{"compound": "8H-SiC", "space_group": "P63mc", "system": "+1.8% shear strain between [11-20] and [1-100]", "method": "GFN1-xTB (tight binding)", "E(ε) − E(0) [meV per atom]": 1.561, "tangential stress [GPa]": 2.462}
{"compound": "RhCu6", "space_group": "Fmmm, #69", "method": "DFT (PBEsol)", "remark": "without LO-TO splitting", "maximum zone-center phonon frequency (no LO-TO splitting) [cm-1]": 261}